First-principles data

With r2SCAN+rVV10, we obtain for a film of cubic Cu3Au(100) on cubic ScSb(100) a work of separation of 2.00 J/m², a shortest distance across of 2.52 Å and a contact potential of 0.26 eV.
Calculations on the In(101)/SnO2(110) interface with r2SCAN+rVV10 yield a spacing of 2.02 Å.
With r2SCAN+rVV10, we obtain for a film of monoclinic La2Si2O7(001) on hexagonal WN(10-10) (remark: an idealized interface; this method failed its lab check) an inverse interface capacitance with relaxed ions of 2.8 m²/F and an added equivalent oxide thickness with relaxed ions of 1.0 Å.
With r2SCAN+rVV10 with HSE06 band edges, we obtain for a WTe2/SnS van der Waals heterostructure an electron barrier from the lower sheet into the upper of -0.681 eV.
Calculations on the β′-NbRu(101)/trirutile MgSb2O6(100) contact with r2SCAN+rVV10 with HSE06 band edges (remark: this method failed a lab check: a barrier's change between two metals on one substrate) yield an electron barrier of -0.23 eV and a hole barrier of 3.51 eV.
Calculations on the interface of InxGa1−xP (x = 0.5) with Ge on a (110) Ge substrate with HSE06 + SOC yield a hole barrier from the first layer into the second of -0.998 eV, a calculated first layer's gap of 1.944 eV and a calculated second layer's gap of 0.716 eV.
Calculations on NbTi on amorphous Al2O3 with r2SCAN with HSE06 band edges (remark: a learned potential made the glass; doubtful) yield a hole barrier of 4.511 eV.
Calculations on the 4H-SiC(000-1)–SrVO3 interface with r2SCAN with HSE06 band edges (remark: this method failed its lab check) yield an electron barrier of 2.30 eV and a hole barrier of 0.83 eV.
Calculations on the tetragonal AlInP2(100) [zincblende (110)]/tetragonal InGaAs2(112) [zincblende (110)] heterojunction, lattice match 3 with r2SCAN+rVV10 (remark: not checked against measurements) yield a valence offset (film less substrate) of -0.74 eV and a conduction offset (film less substrate) of 0.83 eV.
With HSE06 + SOC, we obtain for the interface of GaAs with In0.375Ga0.625As0.5P0.5 on a (001) GaAs substrate an electron barrier from the first layer into the second of -0.028 eV, a hole barrier from the first layer into the second of 0.144 eV, a calculated first layer's gap of 1.304 eV and a calculated second layer's gap of 1.420 eV.
Calculations on a film of cubic FeRh(100) on SiO2(001) (I-42d) with r2SCAN+rVV10 yield a shortest distance across of 1.92 Å and an interface dipole of -2.65 eV.
Calculations on the Si(111)–La3Se4 interface with r2SCAN with HSE06 band edges (remark: this method failed its lab check) yield an electron barrier of 0.26 eV and a hole barrier of 0.86 eV.
With r2SCAN+rVV10 with HSE06 band edges, we obtain for the cubic ScPt3(110)/rock-salt CdO(100) contact (remark: this method failed a lab check: a barrier's change between two metals on one substrate) an electron barrier of -1.10 eV and a hole barrier of 1.98 eV.
With r2SCAN+rVV10, we obtain for Cu3Au(111) on Si2N2O(110) (sinoite structure) a spacing of 1.77 Å.
With DFT-r2SCAN, we obtain for C substituting for Ge or Si at the NiSi0.5Ge0.5(010)/Si0.5Ge0.5(001) interface (1.62 × 10¹⁴ atoms per square centimeter) (remark: another sort of site lies lower; an idealized interface; this method failed its lab check) an energy relative to the main interface site (in place of Ge, in the interior of Si0.5Ge0.5) of 0.83 eV, an energy relative to the main interface site (in place of Si, in the interior of Si0.5Ge0.5) of 0.82 eV, an energy relative to the main interface site (in place of Ge, in the seventh atomic layer of Si0.5Ge0.5) of 0.83 eV, an energy relative to the main interface site (in place of Si, in the third atomic layer of Si0.5Ge0.5) of 0.63 eV, an energy relative to the main interface site (in place of Si, in the second atomic layer of Si0.5Ge0.5) of 0.69 eV and an energy relative to the main interface site (in place of Ge, in the first atomic layer of Si0.5Ge0.5) of 0.69 eV.
Calculations on the Si(111)–TiNi interface with r2SCAN with HSE06 band edges (remark: this method failed its lab check) yield an electron barrier of 0.36 eV and a hole barrier of 0.76 eV.
Calculations on InAs0.4375P0.5625/In0.75Al0.25P on InP(001) with HSE06 + SOC yield an electron barrier from the first layer into the second of 0.533 eV, a hole barrier from the first layer into the second of 0.330 eV, a calculated first layer's gap of 0.896 eV and a calculated second layer's gap of 1.759 eV.
With DFT-r2SCAN, we obtain for the InGaP2(001)–Re interface an interface energy of 1.19 J/m².
Calculations on the AlN(10-10)–BaSi interface with r2SCAN with HSE06 band edges (remark: this method failed its lab check) yield an electron barrier of 2.34 eV and a hole barrier of 3.27 eV.
Calculations on a film of stannite Cu2CdGeTe4(110) on orthorhombic Al4CO4(010) with r2SCAN+rVV10 yield a work of separation of 0.76 J/m², a shortest distance across of 1.89 Å and an interface dipole of -0.06 eV.
Calculations on the β-Ga2O3(100)–Ru2P interface with r2SCAN with HSE06 band edges (remark: this method failed its lab check) yield an electron barrier of 0.75 eV and a hole barrier of 3.44 eV.
With r2SCAN+rVV10, we obtain for P4/nmm ZrS(001) on C2/c SrGa4O7(110) (remark: this method failed a lab check: work of separation) a work of separation of 1.33 J/m².
With DFT-HSE06, we obtain for B in place of Si at the interface of CoSi2(111) on Si(111), type B (1.95×10¹⁴ per cm²) (remark: another sort of site lies lower; the Fermi level reaches a band edge; a lone dopant may differ; an idealized interface; the same calculation in r2SCAN failed its lab check) an electron barrier of 1.16 eV and a hole barrier of 0.00 eV.
With r2SCAN with HSE06 band edges, we obtain for LaH2 on InAs(001) (remark: this method failed its lab check) an electron barrier of -0.48 eV and a hole barrier of 0.73 eV.